Simulation summary

Nd3CuGeS7 (P63)
functional: at 0 K, r2SCAN
largest clamped Pockels coefficient r: 0.96 pm/V
clamped n³r over the permittivity along the field in the best direction: 1.02 pm/V
largest clamped n³r: 17.0 pm/V

Ga3VO7 (R3m), temperature: 300
functional: HSE06
lattice thermal conductivity along c at 300 K by the Boltzmann equation in HSE06: 4.61 W/(m K)

MoMn3B4 (Pm)
functional: r2SCAN
largest atomic moment: 2.60 μB
magnetisation: 1.17 T
size of the spin polarisation at Fermi level: 11 %
lead of parallel spins over the best other order: 79 meV per magnetic atom

CdAl5O8 (F-43m)
functional: r2SCAN
width of the clear window above the lowest plasmon: 5.04 eV
width of the hyperbolic range of photon energy: 0.00 eV
chroma C*: 12
lightness L*: 15
redness a*: 6
yellowness b*: -10

Ca4PdO6 (R-3c)
functional: Boltzmann equation in r2SCAN
share of the lattice thermal conductivity that is tunnelling between modes at 300 K by the Boltzmann equation in r2SCAN: 13.91 %
ratio of the lattice thermal conductivity in r2SCAN at 300 K in the best direction to that in the worst: 1.58
lattice thermal conductivity in r2SCAN at 300 K in the worst direction: 3.45 W/(m K)
mean width of the phonons, as a share of their frequency, in r2SCAN at 300 K: 2.1 %
mean lattice thermal conductivity at 300 K by the Boltzmann equation in r2SCAN: 4.11 W/(m K)

SbSe2 (C2/m), (001) surface plane
functional: r2SCAN
surface energy: 0.07 J/m2

HfPd2Cd (Fm-3m)
functional: r2SCAN
volume: 17.2 Å³/atom

Ti4ON3 (Pm-3m)
functional: phonons alone in r2SCAN, at 300 K
mean free path of electrons at 300 K in r2SCAN, with any correction for spin-orbit coupling: 2.3 nm
phonon-limited resistivity at 300 K: 27.25 μΩ cm